r²SCAN+rVV10 gives amorphous CH (atomic ratio C:H = 95:5, mass density 3.118 g cm⁻³) (remark: a learned potential made the glass) an elastic modulus of 732 GPa, a mean number of nearest neighbours of 3.75, a mean bond length ⟨d⟩ of 1.522 angstrom, a formation energy E_f of 0.584 eV per atom and a mean normal stress (positive in compression) of 11 GPa.

r²SCAN+rVV10 gives amorphous SiNH (atomic ratio Si:N:H = 32:38:30, mass density 2.261 g cm⁻³) (remark: a learned potential made the glass) an elastic modulus of 111 GPa, a mean bond length ⟨d⟩ of 1.752 angstrom, a formation energy E_f of -0.719 eV per atom and a mean normal stress (positive in compression) of -0.37 GPa.

r²SCAN+rVV10 predicts that amorphous B50N50 at 2.370 g/cm³ (remark: a learned potential made the glass) has an elastic modulus of 224 GPa, a mean number of nearest neighbours of 3.08, a mean bond length ⟨d⟩ of 1.464 angstrom, a formation energy E_f of -0.992 eV per atom and a mean normal stress (positive in compression) of 0.67 GPa.

r²SCAN+rVV10 predicts that amorphous C (mass density 3.149 g cm⁻³) (remark: a learned potential made the glass) has an elastic modulus of 759 GPa, a mean number of nearest neighbours of 3.76, a mean bond length ⟨d⟩ of 1.534 angstrom, a formation energy E_f of 0.601 eV per atom and a mean normal stress (positive in compression) of 2.3 GPa.

r²SCAN+rVV10 gives amorphous C0.57B0.26N0.17 (mass density 3.122 g cm⁻³) (remark: a learned potential made the glass) an elastic modulus of 608 GPa, a mean number of nearest neighbours of 3.73, a mean bond length ⟨d⟩ of 1.536 angstrom, a formation energy E_f of 0.191 eV per atom and a mean normal stress (positive in compression) of 17 GPa.

r²SCAN+rVV10 gives amorphous N-B-Si-C (34 at.% B, 16 at.% Si and 10 at.% C, balance N, mass density 3.008 g cm⁻³) (remark: a learned potential made the glass) an elastic modulus of 349 GPa, a mean bond length ⟨d⟩ of 1.612 angstrom, a formation energy E_f of -0.702 eV per atom and a mean normal stress (positive in compression) of 6.5 GPa.

r²SCAN+rVV10 predicts that amorphous Si22C45H33 (2.221 g/cm3) (remark: a learned potential made the glass) has an elastic modulus of 165 GPa, a mean bond length ⟨d⟩ of 1.805 angstrom, a formation energy E_f of 0.113 eV per atom and a mean normal stress (positive in compression) of 3.1 GPa.

r²SCAN+rVV10 predicts that amorphous Si-N (28 at.% N, balance Si, mass density 2.273 g cm⁻³) (remark: a learned potential made the glass) has an elastic modulus of 126 GPa, a mean number of nearest neighbours of 3.63, a mean bond length ⟨d⟩ of 2.110 angstrom, a formation energy E_f of -0.291 eV per atom and a mean normal stress (positive in compression) of -5.3 GPa.

r²SCAN+rVV10 predicts that amorphous Si62H27N11 at 2.385 g/cm³ (remark: a learned potential made the glass) has an elastic modulus of 103 GPa, a mean number of nearest neighbours of 3.88, a mean bond length ⟨d⟩ of 2.174 angstrom, a formation energy E_f of 0.0145 eV per atom and a mean normal stress (positive in compression) of 6.0 GPa.

r²SCAN+rVV10 gives amorphous CH (atomic ratio C:H = 79:21, mass density 2.623 g cm⁻³) (remark: a learned potential made the glass) an elastic modulus of 451 GPa, a mean number of nearest neighbours of 3.54, a mean bond length ⟨d⟩ of 1.499 angstrom, a formation energy E_f of 0.393 eV per atom and a mean normal stress (positive in compression) of 13 GPa.

r²SCAN+rVV10 predicts that amorphous SiBH (atomic ratio Si:B:H = 28:55:17, mass density 1.849 g cm⁻³) (remark: a learned potential made the glass) has an elastic modulus of 98.2 GPa, a mean number of nearest neighbours of 5.30, a mean bond length ⟨d⟩ of 1.938 angstrom, a formation energy E_f of 0.181 eV per atom and a mean normal stress (positive in compression) of -2.4 GPa.

r²SCAN+rVV10 gives amorphous Si-C (46 at.% C, balance Si, mass density 2.253 g cm⁻³) (remark: a learned potential made the glass) an elastic modulus of 160 GPa, a mean bond length ⟨d⟩ of 1.961 angstrom, a formation energy E_f of 0.357 eV per atom and a mean normal stress (positive in compression) of -7.9 GPa.